{"compound": "K2MgPbTe4", "space_group": "I-42m", "method": "WC", "E_f [eV atom⁻¹]": -0.65}
{"compound": "MnCr2Se4", "space_group": "P-1, No. 2", "method": "LDA", "remark": "doubtful: it includes the strain energy of another functional's geometry", "E_f [eV atom⁻¹]": -0.46}
{"compound": "SnTeSe4", "space_group": "C2/m, No. 12", "method": "PET-OMat-S+D3(BJ) (machine-learned potential)", "E_f [eV atom⁻¹]": -0.20}
{"compound": "Mg2BeZnSe4", "space_group": "I-42m, No. 121", "method": "PET-MAD-S 1.6+D3(BJ) (machine-learned potential)", "E_f [eV atom⁻¹]": -1.15}
{"compound": "In4AlN5", "space_group": "I-4m2, No. 119", "method": "PET-OMat-S (machine-learned potential)", "E_f [eV atom⁻¹]": -0.22}
{"compound": "Pb3CdSnS5", "space_group": "R3m, No. 160", "method": "HSE06", "E_f [eV atom⁻¹]": -0.53}
{"compound": "Sr2TiRuO6", "space_group": "Fm-3m, No. 225", "method": "PBEsol", "E_f [eV atom⁻¹]": -2.59}
{"compound": "LuGeS", "space_group": "P4/nmm, No. 129", "method": "r²SCAN", "E_f [eV atom⁻¹]": -1.45}
{"compound": "TiZnAl", "space_group": "P-6m2, No. 187", "method": "RPA@r2SCAN", "E_f [eV atom⁻¹]": -0.31}
{"compound": "TlAgS", "space_group": "P-6m2, No. 187", "experiment": "TlAgS (phase not stated): formation enthalpy = -72.9 kJ/mol (298 K, EMF)", "method": "MACE-MPA-0 (machine-learned potential)", "E_f [eV atom⁻¹]": -0.21}
{"compound": "Zn3SSe2", "space_group": "I-4m2, No. 119", "method": "PET-OMat-S (machine-learned potential)", "E_f [eV atom⁻¹]": -0.74}
{"compound": "LiBSe2", "space_group": "I-42d, No. 122", "method": "LDA", "E_f [eV atom⁻¹]": -0.57}
{"compound": "LaAuAl3", "space_group": "I4mm, No. 107", "method": "r²SCAN", "E_f [eV atom⁻¹]": -0.73}
{"compound": "InGaAl2P4", "space_group": "P-42m, No. 111", "method": "PBEsol", "E_f [eV atom⁻¹]": -0.43}
{"compound": "CaS2O6", "space_group": "R3, No. 146", "method": "SevenNet-0+D3(BJ) (machine-learned potential)", "E_f [eV atom⁻¹]": -1.83}
{"compound": "GaAl3N3P", "space_group": "P3m1", "method": "rVV10", "E_f [eV atom⁻¹]": -0.90}
{"compound": "TiCd2Sn", "space_group": "P4/mmm, No. 123", "method": "LAK", "E_f [eV atom⁻¹]": 0.06}
{"compound": "W2TaMo3", "space_group": "Cmm2, No. 35", "method": "LDA", "remark": "doubtful: it includes the strain energy of another functional's geometry", "E_f [eV atom⁻¹]": -0.03}
{"compound": "Fe2Pt3", "space_group": "I4/mmm", "method": "MACE-MPA-0 (machine-learned potential)", "E_f [eV atom⁻¹]": -0.22}
{"compound": "Ba3La", "space_group": "Fm-3m, No. 225", "method": "PBEsol", "E_f [eV atom⁻¹]": 0.16}
{"compound": "W2MoS5Te", "space_group": "P3m1, No. 156", "method": "N12", "remark": "doubtful: it includes the strain energy of another functional's geometry", "E_f [eV atom⁻¹]": -0.65}
{"compound": "PdAuIn2", "space_group": "Fm-3m, No. 225", "method": "BEEF-vdW", "E_f [eV atom⁻¹]": -0.26}
{"compound": "K2AsF5", "space_group": "I4mm, No. 107", "method": "HSE06", "E_f [eV atom⁻¹]": -2.55}
{"compound": "AgHg2AlS4", "space_group": "I-42m", "method": "HSE06", "E_f [eV atom⁻¹]": -0.55}
{"compound": "W4Si3Ge", "space_group": "C2/m, No. 12", "method": "PBEsol", "remark": "doubtful: it relaxed to a cell whose proportions differ from the given one's by over 8%", "E_f [eV atom⁻¹]": 0.04}
{"compound": "Y2TeH4", "space_group": "R-3m, No. 166", "method": "PBEsol", "E_f [eV atom⁻¹]": -0.91}
{"compound": "Ge5STe4", "space_group": "R-3m, No. 166", "method": "PBEsol", "E_f [eV atom⁻¹]": -0.11}
{"compound": "GaAl6P6As", "space_group": "R3m", "method": "PET-MAD-S 1.6 (machine-learned potential)", "E_f [eV atom⁻¹]": -0.69}
{"compound": "LaTiBN", "space_group": "P4/nmm", "method": "optPBE-vdW", "E_f [eV atom⁻¹]": -0.88}
{"compound": "W3Te2S4", "space_group": "P1", "method": "LAK", "remark": "doubtful: it includes the strain energy of another functional's geometry", "E_f [eV atom⁻¹]": -0.56}
{"compound": "Zr2Ag2GaAl", "space_group": "P-6m2, No. 187", "method": "HSE06", "remark": "doubtful: it includes the strain energy of another functional's geometry", "E_f [eV atom⁻¹]": -0.31}
{"compound": "AgCuMgSiTe4", "space_group": "I-4, No. 82", "method": "HSE06", "E_f [eV atom⁻¹]": -0.40}